Simulation summary

RbClO3 (rubidium chlorate) (R3m, no. 160); r2SCAN+D3 (remark: the highest of several in any direction); LO phonon frequency at Γ 1024 1/cm
monoclinic gallium telluride; RPBE (remark: it relaxed far from the starting structure; the highest of several in any direction); LO phonon frequency at Γ 255 1/cm
chalcostibite copper antimony disulfide (Pnma, no. 62); RPBE (remark: the highest of several in any direction); LO phonon frequency at Γ 318 1/cm
tetragonal sodium thiophosphate; PBEsol (remark: the highest of several in any direction); LO phonon frequency at Γ 551 1/cm
KNb3O8 (potassium triniobate) (Cmcm, no. 63); PBE0 (remark: the highest of several in any direction); LO phonon frequency at Γ 1031 1/cm
Ba3V2O8 (R-3m); HSEsol (remark: the highest of several in any direction); LO phonon frequency at Γ 974 1/cm
Ca12Al14O33 (C12A7) (I-4, no. 82); RPBE (remark: the highest of several in any direction); LO phonon frequency at Γ 873 1/cm
pyrophanite (MnTiO3) (R-3); PBE+U (remark: the highest of several in any direction); LO phonon frequency at Γ 718 1/cm
kyawthuite (bismuth antimonate) (C2/c, no. 15); r2SCAN+D3 (remark: the highest of several in any direction); LO phonon frequency at Γ 756 1/cm
scheelite-type calcium tungstate; r²SCAN (remark: the highest of several in any direction); LO phonon frequency at Γ 912 1/cm
LiV3O8 (lithium trivanadate) (P21/m, no. 11); r2SCAN+rVV10 (remark: the highest of several in any direction); LO phonon frequency at Γ 1067 1/cm
tarapacaite (potassium chromate); r²SCAN (remark: the highest of several in any direction); LO phonon frequency at Γ 992 1/cm
huebnerite manganese tungstate; PBE+U (remark: the highest of several in any direction); LO phonon frequency at Γ 858 1/cm
NaNO2 (sodium nitrite) (Imm2, no. 44); PBEsol (remark: the highest of several in any direction); LO phonon frequency at Γ 1365 1/cm
double perovskite cesium sodium iron chloride; PBE (remark: the highest of several); LO phonon frequency at Γ 263 1/cm
schafarzikite (FeSb2O4); PBE+U (remark: the highest of several in any direction); LO phonon frequency at Γ 665 1/cm
Aurivillius-phase strontium bismuth niobate (Cmc21, no. 36); PBEsol (remark: the highest of several in any direction); LO phonon frequency at Γ 870 1/cm
xenotime yttrium phosphate; B3LYP (remark: the highest of several in any direction); LO phonon frequency at Γ 1176 1/cm
scheelite-type BaMoO4 (I41/a); BLYP (remark: the highest of several in any direction); LO phonon frequency at Γ 863 1/cm
rock-salt TmTe (Fm-3m), 4f electrons in the valence; PBEsol (remark: the same as its TO mode, since it is a metal in this method); LO phonon frequency at Γ 133 1/cm; vs experiment: zone-centre LO phonon = 146 cm⁻¹ (IR reflectivity)
delafossite cuprous ferrite (R-3m, no. 166); r2SCAN+rVV10 (remark: the highest of several in any direction; with HSE06's ε∞); LO phonon frequency at Γ 715 1/cm
Li2GeO3 (lithium metagermanate) (Cmc21, no. 36); r²SCAN (remark: the highest of several in any direction); LO phonon frequency at Γ 922 1/cm
K2SO4 (potassium sulfate) (Pnma, no. 62); PBEsol (remark: the highest of several in any direction); LO phonon frequency at Γ 1166 1/cm
cubic perovskite barium zirconate; LDA (remark: the highest of several); LO phonon frequency at Γ 714 1/cm